Simulation summary

r2SCAN meta-GGA run on CaCrTeO6 (P-31c) finished: shear modulus = 55.1 GPa, E-modulus = 142 GPa, transverse contraction ratio = 0.29, crystal density = 4.65 g cm⁻³, bulk modulus −V(∂P/∂V) = 102 GPa, elastic anisotropy index Aᵁ = 0.97
r2SCAN meta-GGA run on Zn2GaAl2 (C2/m) finished: 3p-projected electron count per Al site in the occupied bands = 2.4, occupied Al 3p band center relative to the Fermi level = -4.48 eV
r²SCAN with spin–orbit coupling run on Ca4N2ClF (R-3m) finished: r2SCAN+SOC band gap = 2.69 eV
r2SCAN meta-GGA run on Mn3CoB4 (Pm) finished: plasma energy ħω_p = 2.91 eV, root-mean-square Fermi velocity = 2.95 ×10⁵ m/s, product of resistivity and mean free path = 18.7 ×10⁻¹⁶ Ω m², smallest intraband plasma frequency = 2.58 eV, largest principal value of ω_p = 3.14 eV, ρ_0λ along the best axis = 16.4 ×10⁻¹⁶ Ω m²
r2SCAN meta-GGA run on TiTaB4 (P6/mmm) finished: electric field gradient V_zz at Ti = 2.30 ×10²¹ V/m², asymmetry parameter of the electric field gradient at Ti = 0.00, abs(C_Q) for Ti = 13.7 MHz, highest nuclear quadrupole resonance frequency of titanium = 2.94 MHz, electric field gradient V_zz at Ta = 8.38 ×10²¹ V/m², asymmetry parameter of the electric field gradient at Ta = 0.00
r²SCAN shifted to the HSE06 gap with spin–orbit coupling run on FrPbBiCl6 (P312) finished: long-wavelength index of refraction = 1.86, electronic contribution to the dielectric constant = 3.46, refractive index at 589 nm = 1.93, long-wavelength birefringence = 0.014, birefringence at 589 nm = 0.019, constringence = 15
r2SCAN meta-GGA run on ZrNiCuAl (P63mc) finished: magnetic moment = 0.04 Bohr magnetons per atom
r²SCAN+rVV10 run on Pb3Po2Br2 (C2/m) finished: average Bader charge of Pb = 0.81 e, average Bader charge of Po = -0.57 e, average Bader charge of Br = -0.64 e
r2SCAN meta-GGA run on TaWCr2 (Fm-3m) finished: K_0 = 267 GPa
r2SCAN meta-GGA run on Ag4SF4 (C2/m) finished: worst-axis ρ_0λ = 84.4 ×10⁻¹⁶ Ω m²
r2SCAN meta-GGA run on MnGa2Al6 (P-62m) finished: plasma energy ħω_p = 6.24 eV, root-mean-square Fermi velocity = 8.80 ×10⁵ m/s, product of resistivity and mean free path = 12.0 ×10⁻¹⁶ Ω m², smallest intraband plasma frequency = 5.60 eV, largest principal value of ω_p = 7.35 eV, ρ_0λ along the best axis = 8.50 ×10⁻¹⁶ Ω m²
r2SCAN meta-GGA run on Nb2RhPd6 (C2/m) finished: worst-axis ρ_0λ = 21.7 ×10⁻¹⁶ Ω m²
r2SCAN meta-GGA run on Rb4GeSiO6 (Cm) finished: closest Si–O contact distance = 1.60 Å, closest Ge–O contact distance = 1.71 Å, closest Rb–O contact distance = 2.78 Å
r2SCAN meta-GGA run on Ca3RuGa3 (C2/m) (remark: metallic, and in good metals electrons carry most of the heat) finished: bulk modulus divided by modulus of rigidity = 1.88, longitudinal acoustic velocity = 4.35 km/s, v_t = 2.43 km/s, Debye velocity = 2.70 km/s, Θ_D = 281 K, minimum lattice thermal conductivity = 0.62 W/mK
r²SCAN+rVV10 shifted to the HSE06 gap run on C8H8Ag2CoN6O11 (P-1) finished: long-wavelength index of refraction = 1.76, electronic contribution to the dielectric constant = 3.09, refractive index at 589 nm = 1.79, long-wavelength birefringence = 0.209, birefringence at 589 nm = 0.224, constringence = 32
HSE06 hybrid DFT run on CrVO3 (R3c) finished: largest absolute integrated magnetization in any Cr atomic sphere = 2.42 μ_B, largest absolute integrated magnetization in any V atomic sphere = 1.50 μ_B